When RbICl6 (R-3m, no. 166) is calculated with HSE06, the median optical transition energy is 5.554 eV.

When a neutral N interstitial in V3N2 (R-3c) (40-atom cell) is calculated with r²SCAN+rVV10, the density of states within about 0.4 eV of the Fermi energy is 0.664 states/eV per atom.

We ran r2SCAN on Tl substituting for Sn in Nb2FePtSn2 (Fdd2) (1 in 8) (remark: doubtful) and found that its substitution energy E_sub is 1.62 eV.

When Sc2GeN (R-3m, no. 166) is calculated with r2SCAN, the density of states within about 0.4 eV of the Fermi energy is 0.280 states/eV per atom.

We ran r2SCAN on a Lu atom occupying a Ba lattice site (LuBa) in rhombohedral BTO (R3m, no. 160) (sublattice concentration 1/9) (remark: doubtful: the result may have an error that comes from the set-up or the analysis) and found that its mean dopant–neighbour distance over the 12 closest atoms is 2.738 angstrom.

We ran HSE06+D3(BJ) on a La atom occupying a Hf lattice site (LaHf) in Zr2HfS4Se2 (P3m1, no. 156) (sublattice concentration 1/4) (remark: doubtful: it includes the strain energy of another functional's geometry) and found that its substitution energy E_sub is 1.28 eV.

We ran HSE06 on a Rh atom occupying an Al lattice site (RhAl) in aluminum diboride (P6/mmm, no. 191) (sublattice concentration 1/18) and found that its density of states within about 0.4 eV of the Fermi energy is 0.118 states/eV per atom.

We ran r2SCAN on palladium nickel boride (PdNi3B2) (Fmm2, no. 42) and found that its unit cell dimension a is 4.394 angstrom, its unit-cell parameter b is 7.211 angstrom, its c lattice constant is 7.120 angstrom, its density ρ is 8.953 g/cm3, its average nearest-neighbour interatomic distance is 2.143 angstrom and its mean nearest-neighbour (NN) distance of palladium for a coordination number of 15 is 2.534 angstrom.

We ran SevenNet-0 (machine-learned potential) on Bi3SbTe2 (C2/c, no. 15) (remark: doubtful: it relaxed to a cell whose proportions differ from the given one's by over 8%) and found that its E_form is -0.09 eV/atom.

We ran mBEEF on an As atom occupying a N lattice site (AsN) in Zr6NO (R-3, no. 148) (sublattice concentration 1/4) and found that its density of states within about 0.4 eV of the Fermi energy is 0.628 states/eV per atom.

We ran r²SCAN+rVV10 on a Cr atom occupying a Mo lattice site (CrMo) in sodium hexachloromolybdate(III) (P-31c, no. 163) (sublattice concentration 1/4) and found that its total spin magnetic moment of the cell is 12 μB and its highest spin magnetic moment among all atomic sites is 2.831 μB.

When a (11-20) slab of barium cerium nitride (BaCeN2) (P63/mmc, no. 194) (3.6 Å thick film) is calculated with HSE06, the calculated smallest direct gap is 1.241 eV.

We ran MS2 on neutral interstitial Te (Te_i) in SnPb3SeTe3 (Pmm2, no. 25) (supercell size: 32 atoms) and found that its calculated energy gap between occupied and unoccupied states is 0.158 eV.

When a (100) film of PdGa3 (about 8 Å thick, with Al for the outermost Ga) is calculated with PBEsol (remark: doubtful), the density of states within about 0.2 eV of the Fermi energy is 0.403 states/eV per atom.

When the (010) surface of BiMnSe3 (P21/m) (7.3 Å film) is calculated with PBEsol, the density of states within about 0.2 eV of the Fermi energy is 0.425 states/eV per atom, the spin polarization near the Fermi level is -50.30 % and the highest spin magnetic moment among all atomic sites is 3.139 μB.

We ran DD-r²SCANH on the Fr-K-Au-Bi compound FrK2Au3Bi2 (R-3m, no. 166) and found that its calculated E_gap is 1.52 eV.

When a neutral P-on-Sb antisite (site 2 of 5) in In3Al3PSb5 (P3m1) (36-atom cell, from the pure elements) is calculated with SevenNet-l3i5 (machine-learned potential), the formation enthalpy is -0.29 eV.

We ran HSE06 on a neutral Rh vacancy in NbRhCo2 (P4/mmm) (32-atom cell) and found that its density of states within about 0.4 eV of the Fermi energy is 0.357 states/eV per atom.

When NbTaCSe2 (Cm, no. 8) is calculated with r²SCAN+D3(BJ)-ATM, the E_form is -0.94 eV/atom.

We ran BLYP on the (110) surface of ZrTiO4 (I41md) (9.4 Å film) (remark: doubtful: it includes the strain energy of another functional's geometry) and found that its surface energy per unit area is 0.62 J/m2.

We ran HSE12s on HfFe5 (F-43m) and found that its calculated E_gap is 0.00 eV.

We ran HSE06 on a Co atom occupying a Ni lattice site (CoNi) in rubidium nickel oxide (Rb3NiO2) (P42/mnm, no. 136) (sublattice concentration 1/4) and found that its substitution energy E_sub is -0.32 eV.

We ran HSEsol on the (010) surface of PtPd5Cu6 (Cmmm) (18.9 Å film) and found that its work function Φ is 5.21 eV.

When the (110) surface of SrBiO2Br (P21/m) (10.8 Å film) is calculated with HSEsol, the CBM depth below vacuum is 2.47 eV.

When CoBaSeSO8 (Cm, no. 8) is calculated with B3PW91, the magnetization M is 0.25 Bohr magnetons per atom.

We ran rVV10 on a Sb atom occupying a Te lattice site (SbTe) (next to 3 Ti) in titanium manganese telluride (TiMnTe4) (P-3m1, no. 164) (sublattice concentration 1/16) and found that its density of states within about 0.4 eV of the Fermi energy is 0.625 states/eV per atom, its spin polarization near the Fermi level is -11.24 %, its total spin magnetic moment of the cell is 11.13 μB and its highest spin magnetic moment among all atomic sites is 3.081 μB.

We ran LDA on a (100) slab of scandium manganese germanide (ScMnGe) (P4/nmm, no. 129) (9.5 Å thick film) and found that its work function Φ is 4.17 eV.

When the Al-Pt-Ni-Cu compound AlPtNi12Cu2 (I4/mmm, no. 139) is calculated with HISS, the calculated E_gap is 0.00 eV.

When Bi4In8Se3S (C222, no. 21) is calculated with HSE06, the E_form is -0.23 eV/atom.

When VAgLiKO4 (I-4, no. 82) is calculated with optB88-vdW, the electron effective mass m* is 1.06 mₑ.

When the HgCd4SeTe4(100) surface (Imm2, no. 44) (9.1 Å thick film) is calculated with HSE06, the CBM depth below vacuum is 3.84 eV.

We ran PET-MAD-S 1.6 (machine-learned potential) on calcium lanthanum germanide (Ca3LaGe2) (Pmc21, no. 26) and found that its bulk elastic modulus is 43 GPa.